Simulation summary

| Compound | Symmetry | Method | Remark | Result |
|---|---|---|---|---|
| BaPd3Au2 | P6/mmm | r2SCAN meta-GGA | - | resistivity times mean free path, ρλ (along c) 15.17 10⁻¹⁶ Ω m² |
| Cs2Te5 | C2/m | vdW-DF3-opt1 | - | computed band gap 0.52 eV |
| Se2S | No. 5 | r2SCAN+rVV10 | doubtful: it relaxed to a cell whose proportions differ from the given one's by over 8% | volume 26.0 Å³/atom |
| Zr6AuGa | No. 200 | WC | doubtful: it includes the strain energy of another functional's geometry | formation energy -0.38 eV/atom |